First-principles data

GGA-PBEsol run on PbSnSSe(112̄0) slab [R3m], 6.3 Å thick film finished: surface energy = 0.47 J/m2
RPBE run on CsCl-type AlRu(110) slab, 6.4 Å thick film (remark: doubtful: it includes the strain energy of another functional's geometry) finished: surface energy = 2.07 J/m2
PET-OMat-S (machine-learned potential) run on CaNi₂Si(101̄0) slab [P6₃/mmc], 10.3 Å thick film finished: surface energy = 1.61 J/m2
MACE-MPA-0 (machine-learned potential) run on YSc₂N₃(101̄0) slab [P3̄m1], 5.6 Å thick film finished: surface energy = 2.33 J/m2